DFT results

YCoGe2 [Cmcm] / PBEsol / average volume per atom: 17.2 A^3/atom
BeCdGe2As4 [I-42m] / PET-MAD-S 1.6 (machine-learned potential) / lowest q = 0 optical phonon frequency ν_opt (minus sign if imaginary): 66.69 cm^-1
La4In2O [I4/mmm] / PBEsol (remark: without LO-TO splitting) / highest Γ-point phonon frequency: 343 cm^-1
TiW2MoCo8 [P3m1] / EAM (force field) / average volume per atom: 12.9 A^3/atom
Ta3Nb4Co6 [R-3m], ε_biax = -1.5% in the (0001) plane / r2SCAN / εzz (z normal to the (0001) plane): 1.244 %
Mg2NiAg [Fm-3m] / HSE12s / density of states N(E) averaged over approximately EF ± 0.2 eV: 0.336 states/eV per atom / avg. Fermi velocity vF: 10.55 10⁵ m/s / G_VRH: 29.22 GPa / Young's modulus (Voigt–Reuss–Hill average): 77.61 GPa / elastic stiffness constant C11: 93.10 GPa / elastic stiffness constant C12: 66.35 GPa
CrZnO2 [R-3m] / r2SCAN / E_f: -1.71 eV/atom
Fe2NiRhGe8 [Immm] / HSE06 (remark: doubtful: it includes the strain energy of another functional's geometry) / E_f: 0.06 eV/atom
SrHfSn2O6 [F-43m] / PBEsol / lowest q = 0 optical phonon frequency ν_opt (minus sign if imaginary): -179.0 cm^-1 / ε∞ (isotropic average): 5.801 / n∞ (orientational average): 2.409 / linear birefringence (e-ray index minus o-ray index): 0.000
In2S3 [R-3c], +1.5% uniaxial strain along [0001] / r2SCANh / computed electronic band gap: 1.56 eV; vs experiment: unstrained In2S3 (I41/amd): band gap 1.96 eV
Hf3Zr2MnGaSb2 [Amm2], spins alternating (100) planes / PBEsol / magnetic moment per atom: 0.00 μ_B/atom
Ta2Mn3Al [P4/mmm], under biaxial strain of -3.6% in the (110) plane, other dimensions fixed / PBEsol+DMFT / largest paramagnetic-state d-shell local moment at long times: 0.610 μ_B / largest unscreened (instantaneous) d-shell local moment: 1.921 μ_B / mass enhancement factor: 1.557
CoRh [Pnma] / PBEsol / aggregate compressional wave velocity VP: 5.899 km s⁻¹ / polycrystalline transverse sound velocity: 3.168 km s⁻¹ / elastic Debye temperature θD: 458.6 K
Fe2Cr3Se8 [R3m] / LAK / density of states N(E) averaged over approximately EF ± 0.4 eV: 0.368 states/eV per atom / near-EF spin polarization: 10.28 % / highest spin moment of any atom: 3.454 μ_B
Ni2GeO4 [Fd-3m] / SCAN / highest spin moment of any atom: 1.671 μ_B; vs experiment: ordered moment 2.2 μB (cubic, for Ni, 4.2 K)
KNiCl3 [Pm-3m] / r2SCAN (remark: not the ground state; doubtful) / ρ: 3.220 g cm⁻³ / average nearest-neighbor distance ⟨dNN⟩: 2.556 angstrom / unit cell dimension a: 4.722 angstrom / ⟨d⟩ from the Ni site to its 6 NNs: 2.361 angstrom
BaCaHgP2 [Cmc2_1] / SG4 / electron effective mass: 0.18 mₑ
Cr8Co [I4/mmm], +1.5% biaxial strain in the (001) plane / MEAM (force field) / average volume per atom: 12.0 A^3/atom
Ta3Co5 [Cmmm], -2.4% uniaxial strain along [010] / r2SCAN / unit cell dimension a: 6.944 angstrom / lattice parameter b: 7.608 angstrom / lattice constant c: 3.882 angstrom / ρ: 13.56 g cm⁻³ / average nearest-neighbor distance ⟨dNN⟩: 2.513 angstrom / d_min(Co–first shell): 2.488 angstrom
IrNi6Au [P4/mmm] / PBEsol / computed electronic band gap: 0.00 eV
SiTe [C2], -0.5% axial strain in the [100] direction / HISS / computed lowest direct bandgap: 1.360 eV
Rb3NbSe3Te [Cmc2_1], Cm configuration, 40% heteroatomic pairs / HSE06 / ρ: 3.799 g cm⁻³ / average nearest-neighbor distance ⟨dNN⟩: 2.818 angstrom / unit cell dimension a: 10.83 angstrom / lattice parameter b: 13.14 angstrom / lattice constant c: 8.768 angstrom
Mo2WIn3O12 [C2/m] / LDA / magnetic moment per atom: 0.11 μ_B/atom
ZrCo5 [F-43m] / mBEEF / magnetic moment per atom: 1.20 μ_B/atom